Calculated properties

| Crystal | Symmetry | System | Theory | Remark | Result |
|---|---|---|---|---|---|
| Cd2SnO4 | Pbam | neutral Sn vacancy, 28-atom cell | PBEsol+SOC | - | total magnetization of the cell 3.998 μB; maximum local spin moment 0.575 μB; largest absolute orbital contribution to an atom's magnetic moment 0.006 μB |
| tetragonal TiAgZnIn | P4mm, no. 99 | (110) slab, 8.4 Å thick | DFT (r2SCAN) | - | avg. NN distance rNN 2.744 angstrom; slab thickness d between the centres of the outermost atoms 6.815 angstrom; minimum atomic pair distance r_min 2.665 angstrom |
| LaAl4 | Immm | Hf substituting for La, 1 in 5 | optB86b-vdW | - | average DOS within approximately ±0.4 eV of the Fermi level 0.508 states/eV per atom |
| monoclinic In2TiF6 | C2/m, no. 12 | (010) slab, 7.5 Å thick | hybrid DFT (HSE06) | - | E_vac − E_VBM 6.70 eV |
| TiSi3C4 | P3m1 | V substituting for Ti (site 1 of 2), 25% V | LAK | - | total magnetization of the cell 1 μB; maximum local spin moment 0.799 μB |
| tetragonal EuHBr | P4/nmm, no. 129 | - | DFT (PBEsol) | - | ΔHf -1.48 eV atom⁻¹ |
| monoclinic Pt3Ge2Si2 | C2/m, no. 12 | - | r2SCAN+SOC | doubtful: it includes the strain energy of another functional's geometry | ΔHf -0.45 eV atom⁻¹ |
| orthorhombic Mo5B3 | Fmmm, no. 69 | sulfur on the boron site (SB) (10-fold site), sublattice concentration 1/12 | SG4 | - | average DOS within approximately ±0.4 eV of the Fermi level 0.552 states/eV per atom |